Calculations on K3CoMnS3 (space group Pm) with DFT (r2SCAN) yield a largest atomic moment of 3.96 μB, a magnetisation of 0.16 T, a size of the spin polarisation at Fermi level of 20 % and a lead of parallel spins over the best other order of -46 meV per magnetic atom.